Computed values

r2SCAN+rVV10 shifted to the HSE06 gap gives SrNi(CN)4·5H2O (space group C2/m) a refractive index at long wavelengths of 1.64, an electronic permittivity of 2.70, a refractive index at 589 nm of 1.67, a birefringence at long wavelengths of 0.167, a birefringence at 589 nm of 0.160 and a Abbe number of 28.
r2SCAN+rVV10 shifted to the HSE06 gap predicts that KGdMnTe3 (space group #63) has a refractive index at long wavelengths of 2.57, an electronic permittivity of 6.60, a refractive index at 589 nm of 2.94, a birefringence at long wavelengths of 0.205, a birefringence at 589 nm of 0.419 and an onset of direct absorption at 1 per μm of 2.40 eV.
r2SCAN shifted to the HSE06 gap predicts that LiTl3F6 (space group #225) has a refractive index at long wavelengths of 1.82, an electronic permittivity of 3.29, a refractive index at 589 nm of 1.86, a Abbe number of 27, an onset of direct absorption at 1 per μm of 4.31 eV and a calculated onset above band gap of 0.01 eV.
r2SCAN shifted to the HSE06 gap gives CaMoO4 (space group #141) a refractive index at long wavelengths of 1.93, an electronic permittivity of 3.71, a refractive index at 589 nm of 1.97, a birefringence at long wavelengths of 0.105, a birefringence at 589 nm of 0.113 and a Abbe number of 32. In the lab, CaMoO4 (powellite, I41/a) shows a size of the birefringence of 0.011 (at 589 nm). In the lab, CaMoO4 (powellite, tetragonal, I41/a) shows a refractive index of 1.974 (at 589 nm).
r2SCAN+rVV10 shifted to the HSE06 gap gives C26H26O8 (space group P-1) a refractive index at long wavelengths of 1.75, an electronic permittivity of 3.06, a refractive index at 589 nm of 1.80, a birefringence at long wavelengths of 0.248, a birefringence at 589 nm of 0.282 and a Abbe number of 21.
r2SCAN+rVV10 shifted to the HSE06 gap predicts that Sr6AsN2I3 (space group C2/m) has a refractive index at long wavelengths of 2.28, an electronic permittivity of 5.19, a refractive index at 589 nm of 2.46, a birefringence at long wavelengths of 0.028, a birefringence at 589 nm of 0.017 and an onset of direct absorption at 1 per μm of 2.69 eV.
r2SCAN shifted to the HSE06 gap gives Li2PbF6 (space group #162) a refractive index at long wavelengths of 1.56, an electronic permittivity of 2.43, a refractive index at 589 nm of 1.58, a birefringence at long wavelengths of 0.002, a birefringence at 589 nm of 0.002 and a Abbe number of 45.
r2SCAN shifted to the HSE06 gap predicts that NaZnRhF6 (space group #163) has a refractive index at long wavelengths of 1.55, an electronic permittivity of 2.40, a refractive index at 589 nm of 1.56, a birefringence at long wavelengths of 0.052, a birefringence at 589 nm of 0.056 and a Abbe number of 55.
r2SCAN+rVV10 shifted to the HSE06 gap gives NaGeBr3 (space group #161) a refractive index at long wavelengths of 2.10, an electronic permittivity of 4.42, a refractive index at 589 nm of 2.24, a birefringence at long wavelengths of 0.021, a birefringence at 589 nm of 0.019 and a Abbe number of 9.2.
r2SCAN shifted to the HSE06 gap predicts that Bi2AuNpO8 (space group #2) has a refractive index at long wavelengths of 2.36, an electronic permittivity of 5.58, a refractive index at 589 nm of 2.49, a birefringence at long wavelengths of 0.400, a birefringence at 589 nm of 0.461 and an onset of direct absorption at 1 per μm of 2.54 eV.
r2SCAN+rVV10 shifted to the HSE06 gap predicts that Cs6AuH2Br3 (space group #12) has a refractive index at long wavelengths of 1.72, an electronic permittivity of 2.96, a refractive index at 589 nm of 1.77, a birefringence at long wavelengths of 0.002, a birefringence at 589 nm of 0.002 and a Abbe number of 20.
r2SCAN+rVV10 shifted to the HSE06 gap gives C6H10NNaO9S (space group #2) a refractive index at long wavelengths of 1.74, an electronic permittivity of 3.02, a refractive index at 589 nm of 1.80, a birefringence at long wavelengths of 0.344, a birefringence at 589 nm of 0.423 and a Abbe number of 14.